Crystal & Space group & Case & Method & Remark & Result & measured \\
\hline
Ni(110) surface & - & 9.8 Å film & MACE-MPA-0 (machine-learned potential) & - & specific surface energy 3.3 J/m² & Ni (fcc, Fm-3m): mean surface energy 2.27 J/m² (value for 0 K) \\
TiTaRu2 & Fm-3m, #225 & neutral vacancy on the Ru sublattice, 32-atom cell, from the pure elements & MACE-MPA-0 (machine-learned potential) & - & E_f 2.0 eV & - \\
HfSSe & P2/m & - & rev-vdW-DF2 & - & effective mass of electrons 0.40 mₑ & - \\
TaSiAs & P4/nmm, #129 & neutral vacancy on the As sublattice, under +1% of biaxial strain in the (001) plane, 24-atom cell & GGA-PBEsol & - & average outward relaxation of the first-neighbor shell around the defect -0.007 angstrom; max. displacement of host atoms 0.052 angstrom & - \\
CdTeMoO6 & P-42_1m, #113 & - & HSE06@PBE & - & theoretical minimum direct band gap 4.782 eV & band gap 3.59 eV (tetragonal) \\
trigonal BaSi2 & P-3m1 & - & GGA-PBE & doubtful & mean magnitude of the group velocity on the Fermi surface 5.446 10⁵ m/s & - \\
Ni3Au2Cd3 & Pmmm, #47 & neutral vacancy on the Au sublattice (next to 4 Cd and 8 Ni), 32-atom cell, from the pure elements & MACE-MPA-0 (machine-learned potential) & - & E_f 1.0 eV & - \\
ordered SnSe0.375S0.625 & Cm, #8 & - & rev-vdW-DF2 & - & calculated density 5.438 g/cm³; nearest-neighbor distance averaged over all atoms 2.680 angstrom; unit-cell parameter a 8.737 angstrom; lattice constant b 8.192 angstrom; c-axis length 11.49 angstrom; conventional unit-cell parameter β 90.10 deg & - \\
Mg4CdO5 & Immm & - & SevenNet-0 (machine-learned potential) & - & compression modulus 148 GPa & - \\
CaPbB4C4 & I422 & (100) surface, 10.8 Å film & HSE06@PBE & - & E_vac − E_CBM 3.8 eV & - \\
TaSiC2 & P6_3mc, #186 & neutral vacancy on the Si sublattice, 32-atom cell, from the pure elements & GGA-PBEsol & - & E_f 4.3 eV & - \\
ordered TiGa0.5Al0.5 & Pmmm, #47 & - & DFT-LDA & - & near-Fermi-level density of states (DOS, window half-width ≈ 0.2 eV) 0.859 states/eV per atom; mean magnitude of the group velocity on the Fermi surface 3.144 10⁵ m/s & - \\